Calculations on a Ga atom (bonded to 4 O; 3.73 Å from the defect) at an O vacancy (charge 0; the missing O was bonded to 2 Ga and 2 Zn; nearest metals Ga at 1.5 Å, Ga at 1.6 Å, Zn at 2.5 Å, Zn at 3.3 Å and Zn at 3.6 Å) in a-InGaZnO4 at a low density of 5.24 g/cm³ with HSE06 on r2SCAN geometries (remark: such values missed their lab check; a learned potential made the glass) yield a quadrupole interaction constant C_Q of the ⁷¹Ga nucleus of -11.9 MHz.